DFT results

bixbyite In2O3, Mn substitutional on In, q = 0, S = 2, 6-coordinate In site, mean In–O distance 2.19 Å, near-C2 symmetry
functional: PBEsol on HSE06 geometries
total spin-up minus spin-down population of the In atoms: 0.15 electrons
total spin-up minus spin-down population of the Mn atoms: 3.57 electrons
total spin-up minus spin-down population of the O atoms: 0.28 electrons

zinc blende InP in F-43m, No. 216, pair made of a vacancy on the In sublattice and a vacancy on the P sublattice, +1 charge state, S = 1/2, symmetry close to Cs
functional: r2SCAN on HSE06 geometries
total spin-up minus spin-down population of the In atoms: 0.03 electrons
total spin-up minus spin-down population of the P atoms: 0.97 electrons